Within r²SCAN, Al16Pt9Sr2 (Immm, orthorhombic) is found to have a per-atom electron population of the occupied Pt(5d) states of 9.1, a band center ε_5d − EF of occupied Pt states of -4.34 eV, a per-atom electron population of the occupied Al(3p) states of 2.2 and a band center ε_3p − EF of occupied Al states of -4.01 eV. Within HSE06, Al2Rb2Sb3 (C2/m, monoclinic) is found to have a calculated band gap in the presence of spin-orbit coupling of 0.00 eV. Sc2AuZn (P4/mmm) was studied in r²SCAN, where its CIE 1976 lightness equals 71, its colour parameter a* equals 5, its b* equals 3 and its chroma (C*ab) equals 5. CrEuHO5 (P2_1/c, monoclinic) was studied in r²SCAN shifted to the HSE06 gap, where its photon energy at which the direct absorption coefficient reaches 1 μm⁻¹ equals 3.17 eV, its calculated absorption edge offset above Eg equals 0.00 eV, its photon energy at which the direct absorption coefficient reaches 10 μm⁻¹ equals 3.25 eV, its direct optical absorption coefficient α at λ = 589 nm equals 0.00 per μm and its ideal solar cell efficiency η (thickness L = 0.5 μm, direct absorption) equals 3.0 %. Au2BaGe2Y (P-3m1, trigonal) was studied in r²SCAN, where its Au–Ge nearest-neighbor distance equals 2.61 Å, its Y–Au nearest-neighbor distance equals 3.06 Å and its Ba–Ge nearest-neighbor distance equals 3.51 Å. C16H15N3O2S (P-1, triclinic) was studied in r²SCAN+rVV10, where its electron effective mass at 2° from [1−11] equals 0.66 m₀ and its electron effective mass at 3° from [1−1−1] equals 12 m₀. LaMg6Sr5 (Immm, orthorhombic) was studied in r²SCAN, where its CIE 1976 lightness equals 80, its colour parameter a* equals 3, its b* equals 3 and its chroma (C*ab) equals 4. Mg8NiPt2 (Immm, orthorhombic) was studied in r²SCAN, where its reflection dip wavelength λ_dip equals 400 nm and its R at the reflectance dip equals 55 %. Within r²SCAN, Al2Co9Y (P4/mbm, tetragonal) is found to have an orbital-resolved DOS at EF for Y 4d (eV⁻¹ per Y atom) of 0.42, an orbital-resolved DOS at EF for Co 3d (eV⁻¹ per Co atom) of 1.07 and an orbital-resolved DOS at EF for Al 3p (eV⁻¹ per Al atom) of 0.27. In2UCl6 (P21/c) was studied in r²SCAN+U, where its hole effective mass along a equals 10 m₀, its out-of-plane hole effective mass (⊥ ab) equals 42 m₀ and its b-axis hole effective mass equals 43 m₀. Mg3Pt2RhY3 (P-62m, hexagonal) was studied in r²SCAN, where its imaginary part of the interband dielectric function at 0.5 eV equals 90, its imaginary part of the interband dielectric function at 0.75 eV equals 55, its imaginary part of the interband dielectric function at 1 eV equals 43, its imaginary part of the interband dielectric function at 1.25 eV equals 23, its imaginary part of the interband dielectric function at 1.5 eV equals 23 and its imaginary part of the interband dielectric function at 2 eV equals 12. Within r²SCAN shifted to the HSE06 gap, F7KSc2 (Cmmm, orthorhombic) is found to have a n(0) of 1.48, an electronic contribution to the dielectric constant of 2.20, a refractive index at a wavelength of 589 nm of 1.49, a double refraction at long wavelengths of 0.022, a 589 nm birefringence of 0.023 and an Abbe number of 82. Within r²SCAN+rVV10, LaSb3V (Pbcm, orthorhombic) is found to have a per-atom electron population of the occupied Sb(5s) states of 1.6, a band center ε_5s − EF of occupied Sb states of -9.32 eV, a per-atom electron population of the occupied Sb(5p) states of 3.5 and a band center ε_5p − EF of occupied Sb states of -2.74 eV. Within r²SCAN, ZrFeB4 (Pbam) is found to have a volume per atom of 8.8 Å^3/atom. Ca2MgZn6 (P-3m1, trigonal) was studied in r²SCAN, where its ħω_p equals 5.57 eV, its root-mean-square Fermi velocity equals 7.78 ×10⁵ m/s, its ρ0 × λ equals 13.2 ×10⁻¹⁶ Ω m², its lowest Drude plasma frequency equals 5.02 eV, its largest intraband plasma frequency equals 5.82 eV and its ρ0λ along the best axis equals 12.4 ×10⁻¹⁶ Ω m². Sc12Mg3Zr (P4/mmm) was studied in r²SCAN, where its highest spin moment in any atom-centred sphere equals 0.54 Bohr magnetons.